| Compound | Symmetry | System | Functional | Cell volume per atom [Å^3/atom] |
|---|---|---|---|---|
| Ta2TiMoS8 | Pmm2 | +1% biaxial strain in the (010) plane | rev-vdW-DF2 | 19.2 |
| trigonal AlCHfTa | P-3m1 | ε_[0001] = -2.4%, uniaxial | PBE | 15.4 |
| orthorhombic H2Mg2O5Si | Imm2 | - | PBEsol | 11.6 |
| orthorhombic O6Pb2ScTa | Pmm2 | (001) in-plane biaxial strain of +1% | PBEsol | 13.7 |